Simulation summary

## ordered Cd₀.₅Zn₀.₅O (space group Cm, monoclinic)
PBEsol results
lattice constant a: 17.56 Å
lattice constant b: 3.360 Å
lattice constant c: 5.968 Å
density: 6.275 g/cm³
mean distance to the nearest neighbour: 2.025 Å
β of the conventional cell: 108.9 °

## AgCu4As3S4 (space group Pm), at 8 GPa
PBE results
lattice constant a: 5.050 Å
lattice constant b: 3.717 Å
lattice constant c: 11.27 Å
density: 5.658 g/cm³
mean distance to the nearest neighbour: 2.256 Å
shortest distance from S to its first shell of neighbours: 2.188 Å

## WC-type NNb, +2% uniaxial strain along [1-100]
PBEsol results
lattice constant a: 2.974 Å
lattice constant c: 2.848 Å
density: 8.248 g/cm³
mean distance to the nearest neighbour: 2.216 Å
shortest distance from N to its first shell of neighbours: 2.216 Å
longest distance from N to its first shell of neighbours: 2.234 Å
expt.: unstrained NNb (WC type, P-6m2): a = 2.95 Å (Nb-rich limit of homogeneity range); unstrained NNb (phase not stated): density = 8470 kg/m³

## ordered GaAs₀.₆Sb₀.₄ (space group Imm2, orthorhombic)
PBE results
lattice constant a: 4.205 Å
lattice constant b: 21.02 Å
lattice constant c: 5.915 Å
density: 5.189 g/cm³
mean distance to the nearest neighbour: 2.524 Å